Formula & Space group & Theory & Result \\
\hline
Gd1 Ge4 Na9 S12 & C2 & r2SCAN & Gd 5d PDOS per atom integrated over occupied states 1.7; Gd 4f PDOS per atom integrated over occupied states 7.1; band center ε_4f − E_VBM of occupied Gd states -4.47 eV; Ge 4s PDOS per atom integrated over occupied states 1.2; band center ε_4s − E_VBM of occupied Ge states -9.27 eV; Ge 4p PDOS per atom integrated over occupied states 2.3 \\
Ba2 Fe1 In1 O6 & Fm-3m & r2SCAN+U & In 5p PDOS per atom integrated over occupied states 0.7; barycentre of the filled part of the In 5p band referenced to the Fermi energy -3.69 eV; O 2p PDOS per atom integrated over occupied states 5.1; barycentre of the filled part of the O 2p band referenced to the Fermi energy -1.80 eV \\
Cu1 Sc3 & Immm & r2SCAN & Sc 3d PDOS per atom integrated over occupied states 1.9; barycentre of the filled part of the Sc 3d band referenced to the Fermi energy -1.12 eV; Cu 3d PDOS per atom integrated over occupied states 9.7; barycentre of the filled part of the Cu 3d band referenced to the Fermi energy -3.38 eV \\
Cs2Co3RhF12 & C2/m & r2SCAN+U & Cs 5p PDOS per atom integrated over occupied states 6.0; barycentre of the filled part of the Cs 5p band referenced to the Fermi energy -6.99 eV; Co 3d PDOS per atom integrated over occupied states 7.0; barycentre of the filled part of the Co 3d band referenced to the Fermi energy -3.45 eV; Rh 4d PDOS per atom integrated over occupied states 7.0; barycentre of the filled part of the Rh 4d band referenced to the Fermi energy -2.14 eV \\
Ca2 Ge4 Ir1 Pt3 & P-4m2 & r2SCAN & Ge 4p PDOS per atom integrated over occupied states 3.0; barycentre of the filled part of the Ge 4p band referenced to the Fermi energy -4.11 eV \\
Mg14 V1 Zn1 & Amm2 & r2SCAN & V 3d PDOS per atom integrated over occupied states 4.2; barycentre of the filled part of the V 3d band referenced to the Fermi energy -1.08 eV; Zn 3d PDOS per atom integrated over occupied states 10; barycentre of the filled part of the Zn 3d band referenced to the Fermi energy -7.31 eV \\
H8 Mg7 O16 P2 & P2_1/c & r2SCAN & H 1s PDOS per atom integrated over occupied states 0.3; band center ε_1s − E_VBM of occupied H states -5.15 eV; P 3p PDOS per atom integrated over occupied states 1.0; band center ε_3p − E_VBM of occupied P states -4.77 eV; O 2p PDOS per atom integrated over occupied states 5.2; band center ε_2p − E_VBM of occupied O states -2.44 eV \\
Ni3CoSe8 & C2/m & r2SCAN+rVV10 & Ni 3d PDOS per atom integrated over occupied states 8.6; barycentre of the filled part of the Ni 3d band referenced to the Fermi energy -2.82 eV; Co 3d PDOS per atom integrated over occupied states 7.7; barycentre of the filled part of the Co 3d band referenced to the Fermi energy -1.91 eV; Se 4p PDOS per atom integrated over occupied states 4.3; barycentre of the filled part of the Se 4p band referenced to the Fermi energy -3.68 eV \\
Ag3 Sb4 V2 & P6_3/mmc & r2SCAN & Sb 5p PDOS per atom integrated over occupied states 3.6; barycentre of the filled part of the Sb 5p band referenced to the Fermi energy -3.16 eV \\
Hf1 Ir1 Rh1 Ti1 & F-43m & r2SCAN & Ir 5d PDOS per atom integrated over occupied states 7.9; barycentre of the filled part of the Ir 5d band referenced to the Fermi energy -3.89 eV \\
Bi1 Mg1 Ru1 & I4/mmm & r2SCAN & Ru 4d PDOS per atom integrated over occupied states 7.8; barycentre of the filled part of the Ru 4d band referenced to the Fermi energy -1.74 eV; Bi 6s PDOS per atom integrated over occupied states 1.8; barycentre of the filled part of the Bi 6s band referenced to the Fermi energy -11.18 eV; Bi 6p PDOS per atom integrated over occupied states 3.7; barycentre of the filled part of the Bi 6p band referenced to the Fermi energy -3.02 eV \\
KFeRhS3 & P21/m & r2SCAN & S 3p PDOS per atom integrated over occupied states 4.7; band center ε_3p − E_VBM of occupied S states -3.96 eV \\
Cd2 Lu1 & P6/mmm & r2SCAN & Lu 5d PDOS per atom integrated over occupied states 2.7; barycentre of the filled part of the Lu 5d band referenced to the Fermi energy -1.93 eV; Lu 4f PDOS per atom integrated over occupied states 14; barycentre of the filled part of the Lu 4f band referenced to the Fermi energy -5.61 eV; Cd 4d PDOS per atom integrated over occupied states 9.9; barycentre of the filled part of the Cd 4d band referenced to the Fermi energy -9.13 eV \\
C8H8DyNO9 & P-1 & r2SCAN+rVV10 & C 2p PDOS per atom integrated over occupied states 2.4; band center ε_2p − E_VBM of occupied C states -5.62 eV; O 2p PDOS per atom integrated over occupied states 4.8; band center ε_2p − E_VBM of occupied O states -3.64 eV \\
Ga4 Pt1 Sr1 & Cmcm & r2SCAN & Pt 5d PDOS per atom integrated over occupied states 9.0; barycentre of the filled part of the Pt 5d band referenced to the Fermi energy -3.96 eV; Ga 4s PDOS per atom integrated over occupied states 1.2; barycentre of the filled part of the Ga 4s band referenced to the Fermi energy -6.04 eV; Ga 4p PDOS per atom integrated over occupied states 2.1; barycentre of the filled part of the Ga 4p band referenced to the Fermi energy -3.15 eV \\
Se4 Sn2 Sr1 & Cmcm & r2SCAN+rVV10 & Sn 5s PDOS per atom integrated over occupied states 1.6; barycentre of the filled part of the Sn 5s band referenced to the Fermi energy -6.88 eV; Sn 5p PDOS per atom integrated over occupied states 1.9; Se 4p PDOS per atom integrated over occupied states 4.7; barycentre of the filled part of the Se 4p band referenced to the Fermi energy -2.91 eV \\
C4H14MgN2O10P2 & P21 & r2SCAN+rVV10 & N 2p PDOS per atom integrated over occupied states 3.9; band center ε_2p − E_VBM of occupied N states -6.99 eV; H 1s PDOS per atom integrated over occupied states 0.6; band center ε_1s − E_VBM of occupied H states -5.72 eV; C 2p PDOS per atom integrated over occupied states 2.4; band center ε_2p − E_VBM of occupied C states -5.30 eV \\
Ag2 Ga1 Zn2 & C2/c & r2SCAN & Ag 4d PDOS per atom integrated over occupied states 9.8; barycentre of the filled part of the Ag 4d band referenced to the Fermi energy -5.52 eV; Zn 3d PDOS per atom integrated over occupied states 10; barycentre of the filled part of the Zn 3d band referenced to the Fermi energy -7.92 eV; Ga 4s PDOS per atom integrated over occupied states 1.5; barycentre of the filled part of the Ga 4s band referenced to the Fermi energy -6.71 eV \\
hcp krypton & - & r2SCAN+rVV10 & Kr 4p PDOS per atom integrated over occupied states 6.0; band center ε_4p − E_VBM of occupied Kr states -0.66 eV \\
Co3 F5 O1 & P-1 & r2SCAN+U & Co 3d PDOS per atom integrated over occupied states 7.0; band center ε_3d − E_VBM of occupied Co states -3.07 eV; O 2p PDOS per atom integrated over occupied states 5.0; band center ε_2p − E_VBM of occupied O states -2.81 eV; F 2p PDOS per atom integrated over occupied states 5.7; band center ε_2p − E_VBM of occupied F states -4.55 eV \\
Ag3 La3 Sc2 & Immm & r2SCAN & La 5d PDOS per atom integrated over occupied states 2.4; barycentre of the filled part of the La 5d band referenced to the Fermi energy -1.49 eV; La 4f PDOS per atom integrated over occupied states 0.1; barycentre of the filled part of the La 4f band referenced to the Fermi energy -1.36 eV; Sc 3d PDOS per atom integrated over occupied states 1.7; barycentre of the filled part of the Sc 3d band referenced to the Fermi energy -0.90 eV \\
C6 Co1 Cs2 N6 Rb1 & P2_1/c & r2SCAN & C 2p PDOS per atom integrated over occupied states 2.5; band center ε_2p − E_VBM of occupied C states -2.66 eV; N 2p PDOS per atom integrated over occupied states 3.7; band center ε_2p − E_VBM of occupied N states -1.85 eV \\
As1 La1 Ru2 Si1 & I4mm & r2SCAN & La 5d PDOS per atom integrated over occupied states 2.1; barycentre of the filled part of the La 5d band referenced to the Fermi energy -2.89 eV; La 4f PDOS per atom integrated over occupied states 0.2; barycentre of the filled part of the La 4f band referenced to the Fermi energy -2.06 eV; Ru 4d PDOS per atom integrated over occupied states 7.4; barycentre of the filled part of the Ru 4d band referenced to the Fermi energy -2.61 eV \\
Co6 Fe1 Pt1 & C2/m & r2SCAN & Fe 3d PDOS per atom integrated over occupied states 6.7; barycentre of the filled part of the Fe 3d band referenced to the Fermi energy -3.02 eV; Co 3d PDOS per atom integrated over occupied states 7.7; barycentre of the filled part of the Co 3d band referenced to the Fermi energy -2.84 eV; Pt 5d PDOS per atom integrated over occupied states 9.0; barycentre of the filled part of the Pt 5d band referenced to the Fermi energy -4.34 eV \\
Fe1 Ga3 Ge2 Y3 & P-62m & r2SCAN & Ga 4p PDOS per atom integrated over occupied states 2.2; barycentre of the filled part of the Ga 4p band referenced to the Fermi energy -3.29 eV; Ge 4s PDOS per atom integrated over occupied states 1.3; barycentre of the filled part of the Ge 4s band referenced to the Fermi energy -8.77 eV; Ge 4p PDOS per atom integrated over occupied states 3.0; barycentre of the filled part of the Ge 4p band referenced to the Fermi energy -2.68 eV \\
Al1 Pd6 Ti5 & Immm & r2SCAN & Ti 3d PDOS per atom integrated over occupied states 2.8; barycentre of the filled part of the Ti 3d band referenced to the Fermi energy -1.96 eV; Pd 4d PDOS per atom integrated over occupied states 9.2; barycentre of the filled part of the Pd 4d band referenced to the Fermi energy -3.97 eV; Al 3p PDOS per atom integrated over occupied states 2.5; barycentre of the filled part of the Al 3p band referenced to the Fermi energy -3.57 eV \\
Bi1 Si2 Ti5 & I4/mcm & r2SCAN & Ti 3d PDOS per atom integrated over occupied states 3.0; barycentre of the filled part of the Ti 3d band referenced to the Fermi energy -1.33 eV; Si 3p PDOS per atom integrated over occupied states 3.1; barycentre of the filled part of the Si 3p band referenced to the Fermi energy -3.15 eV; Bi 6s PDOS per atom integrated over occupied states 1.6; barycentre of the filled part of the Bi 6s band referenced to the Fermi energy -11.90 eV \\
HfTaCo2 & Cmcm & r2SCAN & Hf 5d PDOS per atom integrated over occupied states 3.2; barycentre of the filled part of the Hf 5d band referenced to the Fermi energy -2.69 eV; Ta 5d PDOS per atom integrated over occupied states 4.1; barycentre of the filled part of the Ta 5d band referenced to the Fermi energy -2.52 eV; Co 3d PDOS per atom integrated over occupied states 7.7; barycentre of the filled part of the Co 3d band referenced to the Fermi energy -2.64 eV \\
Ce1 Cl1 N1 & P4/nmm & r2SCAN & Ce 5d PDOS per atom integrated over occupied states 1.8; band center ε_5d − E_VBM of occupied Ce states -2.83 eV; Ce 4f PDOS per atom integrated over occupied states 1.0; band center ε_4f − E_VBM of occupied Ce states -0.87 eV; N 2p PDOS per atom integrated over occupied states 3.7; band center ε_2p − E_VBM of occupied N states -1.36 eV \\
CrVS3 & P21/m & r2SCAN & Cr 3d PDOS per atom integrated over occupied states 4.7; band center ε_3d − E_VBM of occupied Cr states -2.86 eV; V 3d PDOS per atom integrated over occupied states 3.7; band center ε_3d − E_VBM of occupied V states -2.17 eV; S 3p PDOS per atom integrated over occupied states 4.6; band center ε_3p − E_VBM of occupied S states -3.67 eV \\
Br6 Cs1 Pb1 Tl1 & P312 & r2SCAN+rVV10 & Cs 5p PDOS per atom integrated over occupied states 6.0; band center ε_5p − E_VBM of occupied Cs states -6.75 eV; Tl 6s PDOS per atom integrated over occupied states 1.1; band center ε_6s − E_VBM of occupied Tl states -5.71 eV; Tl 6p PDOS per atom integrated over occupied states 1.4; Pb 6s PDOS per atom integrated over occupied states 2.0 \\
La4Pd2N & C2/m & r2SCAN & N 2p PDOS per atom integrated over occupied states 3.9; barycentre of the filled part of the N 2p band referenced to the Fermi energy -3.00 eV \\